Computed values

Crystal, System, Theory, Shortest nonbonded Zn···Ru distance between adsorbate Zn and surface Ru [Å]
"ZnMe2 adsorbed on Ru(0001), with a full layer of H in fcc hollows", "non-dissociative adsorption, θ = 0.99 nm⁻²", r²SCAN+rVV10, 3.70